Simulation summary

| crystal | space group | system | functional | result |
|---|---|---|---|---|
| cubic Y2O3 | Ia-3 | H_i-N_O, charge 0, atom: Y with 5 O at 2.26 to 2.30 Å, 1 N at 2.31 Å and 1 H at 2.35 Å, 2.3 Å from the defect | r²SCAN | ground-state Bader charge of Y 2.16 e; defect-induced change in the Bader charge on yttrium -0.04 e |
| one Y atom on free-standing monolayer 1H-MoS2 with a vacancy of one Mo and three of its S neighbours (cut from the upper face) | - | where it lands from below | r2SCAN+rVV10 | Bader charge of Y 1.76 e; site-projected moment of Y (Hirshfeld scheme) 0.02 μB; net magnetic moment (spin) 1 μB; shortest yttrium–sulfur distance 2.52 Å; shortest yttrium–molybdenum distance 2.99 Å |